Calculated properties

According to DFT (PBE), rhombohedral Pb2ZrTiO6 (R3m, no. 160) has an energy relative to the Pmm2 structure of 5.19 meV/atom.